DFT results

We ran r2SCAN on the (100) surface of La2Rh2Pd in P4/mbm (7.4 Å film) and found that its electronic DOS in a window of about ±0.2 eV centered on the Fermi energy is 0.325 states/eV per atom.
We ran PBEsol on tetragonal TiZnBi intermetallic in I4/mmm, no. 139 and found that its electronic DOS in a window of about ±0.2 eV centered on the Fermi energy is 0.650 states/eV per atom, its isotropic shear modulus μ (Hill approximation) is 43.34 GPa, its Young's modulus (Voigt–Reuss–Hill average) is 109.1 GPa, its c$_{11}$ is 118.5 GPa, its c$_{12}$ is 56.42 GPa and its c$_{13}$ is 49.32 GPa.
We ran r2SCAN on a (100) slab of tetragonal Hf$_2$Cu$_2$Ga intermetallic in P4/mbm, no. 127 (13.0-Å-thick slab) and found that its electronic DOS in a window of about ±0.2 eV centered on the Fermi energy is 0.571 states/eV per atom.
We ran LDA on monoclinic TaSn$_2$S$_4$Se$_2$ in C2/m, no. 12 and found that its electronic DOS in a window of about ±0.2 eV centered on the Fermi energy is 0.227 states/eV per atom.